Computed values

| formula | space group | system | method | remark | result | experiment |
|---|---|---|---|---|---|---|
| cubic GaP | - | Mg–H defect pair (Mg_Ga–H_i), global-minimum configuration found for each charge state | DFT-HSE06 | the pair may not be bound; not checked against measurements | charge-state transition level (0/-2) referenced to the VBM 1.80 eV; pressure coefficient of ε(0/-2) − EV -18 meV/GPa; pressure coefficient of the (0/-2) transition level relative to the conduction band, as depth below the CBM -1 meV/GPa | - |
| diamond cubic Si | Fd-3m, No. 227 | Al at an interstitial site | HSE06 + a hydrogenic model with r2SCAN's band mass | a lower state may be missing; this method missed its lab check | charge-state transition level (+1/0) referenced to the VBM 1.11 eV; charge-state transition level (+1/0) under the CBM 0.03 eV | Si (Fd-3m): defect level above the valence band 0.17 eV (for Al, donor, interstitial, after irradiation) |
| Cl on S's site beside Cl on S's site in the same plane in free-standing monolayer 2H-WS2 | - | - | DFT-HSE06 | such values missed their lab check | charge-state transition level (+2/+1) referenced to the VBM 0.38 eV; charge-state transition level (+2/+1) under the CBM 1.98 eV; (+2/+1) charge transition level relative to the vacuum level -5.73 eV; charge-state transition level (+1/0) referenced to the VBM 1.39 eV; charge-state transition level (+1/0) under the CBM 0.98 eV; (+1/0) charge transition level relative to the vacuum level -4.73 eV | - |
| single CO-for-Se substitution in freestanding 1L InSe | - | - | dielectric-dependent range-separated hybrid r2SCAN | the defect holds the carrier little better than the perfect sheet does; a charge is only barely stable; such values missed their lab check | charge-state transition level (+2/+1) referenced to the VBM 0.29 eV; charge-state transition level (+2/+1) under the CBM 2.88 eV; (+2/+1) charge transition level relative to the vacuum level -6.65 eV | - |
| alpha-Si3N4 | - | Bi dopant on a Si site, substitutional on Wyckoff letter c (multiplicity 6), nitrogen coordination number 4, mean neighbour distance 1.74 Å | DD-RSH-CAM | spin-orbit coupling matters here, and is left out; an unsure finite-size correction; the carriers may be the host's own; a charge may not be stable; this method missed its lab check | charge-state transition level (-3/-5) referenced to the VBM 6.57 eV; charge-state transition level (-3/-5) under the CBM 0.68 eV | - |
| rutile SnO2 | P42/mnm | interstitial Pd | G₀W₀@r2SCAN + r2SCAN relaxation energies | a lower state may be missing; less sure for a partly filled d or f shell; the host's gap may be too narrow; not converged with the cell's size; not checked against measurements | charge-state transition level (+2/+1) referenced to the VBM 2.54 eV | - |
| h-BN | P63/mmc | Br on N's site | r2SCAN+rVV10 with HSE06 band edges | the host's gap may be too narrow | charge-state transition level (+1/0) referenced to the VBM 2.16 eV; charge-state transition level (+1/0) under the CBM 3.36 eV; charge-state transition level (0/-2) referenced to the VBM 4.83 eV; charge-state transition level (0/-2) under the CBM 0.69 eV | - |
| alpha-Al2O3 | - | As dopant on an O site | r2SCAN with HSE06 band edges | the host's gap may be too narrow; this method missed its lab check | charge-state transition level (+1/0) referenced to the VBM 3.78 eV; charge-state transition level (+1/0) under the CBM 4.33 eV; charge-state transition level (0/-1) referenced to the VBM 4.83 eV; charge-state transition level (0/-1) under the CBM 3.28 eV | - |
| beta-Ga2O3 | C2/m | Fe on Ga's site, on the Ga site with 6 O neighbours at a mean 2.00 Å, net spin 4 μB at charge +1 and 5 μB at charge 0 | HISS | the spin is unsure; this method missed its lab check | charge-state transition level (+1/0) referenced to the VBM 0.79 eV; charge-state transition level (+1/0) under the CBM 4.60 eV | - |
| triclinic ordered GeSe0.75S0.25 | P-1, No. 2 | As dopant on a S site, ordered alloy | DD-RSH-CAM | may be too deep; this method missed its lab check | charge-state transition level (0/-1) referenced to the VBM 0.18 eV; charge-state transition level (0/-1) under the CBM 1.23 eV | - |
| wurtzite CdS | P6_3mc, No. 186 | Ti dopant on a Cd site | r2SCAN+rVV10 with HSE06 band edges | less sure for a partly filled d or f shell; this method missed its lab check | charge-state transition level (+2/+1) referenced to the VBM 1.12 eV; charge-state transition level (+2/+1) under the CBM 1.11 eV; charge-state transition level (+1/0) referenced to the VBM 1.99 eV; charge-state transition level (+1/0) under the CBM 0.24 eV | - |
| C | Fd-3m | B on C's site next to Si on C's site, in its lowest form at each charge | DFT-r2SCAN | one charge would lose its carrier to a band | charge-state transition level (+1/0) referenced to the VBM -0.08 eV; pressure coefficient of ε(+1/0) − EV 1 meV/GPa; pressure coefficient of the (+1/0) transition level relative to the conduction band, as depth below the CBM 4 meV/GPa | - |
| OH occupying one Se site in an unsupported 1T-phase ZrSe2 monolayer | - | - | dielectric-dependent range-separated hybrid r2SCAN | such values missed their lab check | charge-state transition level (+1/-1) referenced to the VBM 1.19 eV; charge-state transition level (+1/-1) under the CBM 0.63 eV; (+1/-1) charge transition level relative to the vacuum level -5.30 eV | - |
| cubic Y2O3 | Ia-3, No. 206 | Cu at an interstitial site | DFT-HSE06 | a lower state may be missing; the carriers may be the host's own; less sure for a partly filled d or f shell; a charge may not be stable; the host's gap may be too narrow; this method missed its lab check | charge-state transition level (+3/+2) referenced to the VBM 0.29 eV; charge-state transition level (+3/+2) under the CBM 5.37 eV | - |
| rhombohedral ordered PbZr0.5Ti0.5O3 | R3m, No. 160 | Nb dopant on a Zr site | r2SCAN with HSE06 band edges | less sure for a partly filled d or f shell; a charge may not be stable; the host's gap is unsure; this method missed its lab check | charge-state transition level (+1/0) referenced to the VBM 3.34 eV; charge-state transition level (+1/0) under the CBM 0.54 eV | - |
| diamond-cubic Ge | Fd-3m | interstitial Mn, net spin 5 μB at charge +2 and 4 μB at charge +1 | DFT-r2SCAN | this method missed its lab check | charge-state transition level (+2/+1) referenced to the VBM 0.18 eV; charge-state transition level (+2/+1) under the CBM 0.27 eV | - |
| 3R-MoS2 | - | Co at an interstitial site | DD-RSH-CAM | a lower state may be missing; less sure for a partly filled d or f shell; this method missed its lab check | charge-state transition level (+2/+1) referenced to the VBM 0.92 eV; charge-state transition level (+2/+1) under the CBM 0.46 eV | - |
| cubic Dy2O3 | - | Ga dopant on a Dy site, lattice site of multiplicity 8 and Wyckoff letter a, bonded to 6 O, bond lengths averaging 2.28 Å | G₀W₀@r2SCAN + r2SCAN relaxation energies | the host's gap may be too narrow; the carriers probably lie mostly on the host's atoms; not converged with the cell's size; not checked against measurements; 4f levels left out | charge-state transition level (0/-2) referenced to the VBM 4.87 eV | - |
| an extra Cu atom in amorphous Sc2O3 | - | mean over cells' lowest sites | PBEsol on r2SCAN geometries | not checked against measurements; a learned potential made the glass | charge-state transition level (+2/+1) referenced to the VBM 1.11 eV; charge-state transition level (+1/-1) referenced to the VBM 3.13 eV | - |
| 2H-WSe2 | P6_3/mmc, No. 194 | Ru at an interstitial site | r2SCAN+rVV10 with HSE06 band edges | a lower state may be missing; less sure for a partly filled d or f shell; a charge may not be stable | charge-state transition level (+2/+1) referenced to the VBM 0.24 eV; charge-state transition level (+2/+1) under the CBM 1.26 eV; charge-state transition level (-1/-2) referenced to the VBM 1.21 eV; charge-state transition level (-1/-2) under the CBM 0.29 eV | - |
| a vacancy of As in free-standing monolayer arsenene (buckled honeycomb) | - | - | r2SCAN+rVV10 | such values missed their lab check | charge-state transition level (0/-1) referenced to the VBM 1.53 eV; charge-state transition level (0/-1) under the CBM 0.39 eV; (0/-1) charge transition level relative to the vacuum level -4.14 eV | - |
| GeSi3 | P-4m2 | Fe on Ge's site, an ordered alloy | r2SCAN with HSE06 band edges | less sure for a partly filled d or f shell; this method missed its lab check | charge-state transition level (0/-1) referenced to the VBM 0.70 eV; charge-state transition level (0/-1) under the CBM 0.23 eV | - |
| extra Na atom in organosilicate glass (SiCOH) with one methyl group to three Si | - | averaged over the lowest-energy site in each cell | DFT-r2SCAN | not checked against measurements; the glass is a bond-switching model | charge-state transition level (+1/0) referenced to the VBM 5.46 eV | - |
| monoclinic ordered Ga0.125Al0.875N | Cm, No. 8 | Mo dopant on a Ga site, ordered alloy | DFT-HSE06 | less sure for a partly filled d or f shell; the host's gap may be too narrow | charge-state transition level (+3/+2) referenced to the VBM 0.96 eV; charge-state transition level (+3/+2) under the CBM 4.27 eV; charge-state transition level (+2/+1) referenced to the VBM 1.56 eV; charge-state transition level (+2/+1) under the CBM 3.67 eV; charge-state transition level (+1/0) referenced to the VBM 3.74 eV; charge-state transition level (+1/0) under the CBM 1.49 eV | - |